Task: estimate the PET-OMat-S (machine-learned potential) result for CoPtNi (space group P3m1) (+1.5% biaxial strain in the (11-20) plane).
Answer: E_strain 6.753 meV atom⁻¹ and direction-averaged in-plane stress σ_ip (positive for tension) 5.564 GPa